[r2SCAN+rVV10] Q³ α-cristobalite SiO2(101) surface (4.9 SiOH nm⁻²), band of the umbrella of CH3 bonded to N (6 modes per cell) at the reacting site after the step O-H* + Mo(NMe2)4 → O-Mo(NMe2)3* + HNMe2, 1.6 nm² cell (remark: not checked against measurements; the product may have lower forms): infrared intensity (per cell, field normal to the surface) = 1.7 km/mol